Calculated properties

1. Al1 Cr1 Se3 (space group Cmc2_1, #36): HSE theoretical least direct gap 1.63 eV
2. Cu4 Ga4 La3 (space group Immm, #71): r²SCAN plasma frequency 3.81 eV, rms Fermi velocity 3.87 ×10⁵ m/s, resistivity times mean free path 14.1 ×10⁻¹⁶ Ω m², lowest plasma frequency 2.87 eV, highest plasma frequency 4.30 eV, resistivity times mean free path along best axis 10.7 ×10⁻¹⁶ Ω m²
3. SrLaMg6 (space group Amm2): r²SCAN states at the Fermi level 0.91 per eV per atom
4. Ac1 Ni1 Si3 (space group I4mm, #107): r²SCAN field gradient Vzz (Ac) 7.75 ×10²¹ V/m², field gradient's asymmetry (Ac) 0.00, field gradient Vzz (Ni) -0.80 ×10²¹ V/m², field gradient's asymmetry (Ni) 0.00, quadrupole coupling size (Ni) 3.12 MHz, highest NQR line (Ni) 1.56 MHz
5. Ni3CoSe2S2 (space group Cmm2): r²SCAN resistivity times mean free path along worst axis 20.5 ×10⁻¹⁶ Ω m², spin polarisation of current 42 %
6. SrCa2PdPt6B2 (space group R-3m): r²SCAN quadrupole coupling size (Ca) 0.299 MHz, highest NQR line (Ca) 0.064 MHz, field gradient Vzz (Pd) -10.6 ×10²¹ V/m², field gradient's asymmetry (Pd) 0.00, quadrupole coupling size (Pd) 169 MHz, highest NQR line (Pd) 50.6 MHz
7. C16H22La2O14P4 (space group P-1, #2): r2SCAN+SOC valence spin splitting 0.00 meV, valence spin splitting coefficient α 0.00 eV Å, conduction spin splitting 0.00 meV, conduction spin splitting coefficient α 0.00 eV Å
8. As1 Sb1 Sr4 (space group P4/mmm, #123): r2SCAN+rVV10 colour CIELAB (L*) 52, colour CIELAB (a*) 3, colour CIELAB (b*) -11, colour CIELAB (C*) 11
9. YSc5Ga3 (space group P63/mcm): r²SCAN energy of formation -0.51 eV/atom
10. Fe4 Ni15 Si1 (space group P4/mmm, #123): r²SCAN field gradient Vzz (Si) -0.15 ×10²¹ V/m², field gradient's asymmetry (Si) 0.00
11. Ba2 Li1 O6 Pu1 (space group Fm-3m, #225): r2SCAN+U field gradient Vzz (Li) 0.00 ×10²¹ V/m², field gradient Vzz (Ba) 0.00 ×10²¹ V/m², field gradient Vzz (O) 4.48 ×10²¹ V/m², field gradient's asymmetry (O) 0.00, quadrupole coupling size (O) 2.77 MHz, highest NQR line (O) 0.831 MHz
12. Rb2PbPdF6 (space group Fm-3m): HSE theoretical least direct gap 3.21 eV
13. Br1 Ca2 N2 (space group C2/c, #15): r²SCAN reflectance (450 nm) 17 %, reflectance (550 nm) 11 %, reflectance (633 nm) 29 %, reflectance (650 nm) 32 %
14. Ga2 Hf6 Mn1 (space group P-62m, #189): r²SCAN nearest neighbours (Hf–Mn) 2.62 Å, nearest neighbours (Hf–Ga) 2.90 Å
15. Cl1 Lu1 O4 W1 (space group C2/m, #12): r²SCAN cohesive energy with spin-orbit coupling 6.27 eV/atom
16. Ho3 Pa1 S8 Tl3 (space group R-3m, #166): r2SCAN+rVV10 nearest neighbours (Ho–S) 2.73 Å, nearest neighbours (Pa–S) 2.73 Å, nearest neighbours (Tl–S) 3.22 Å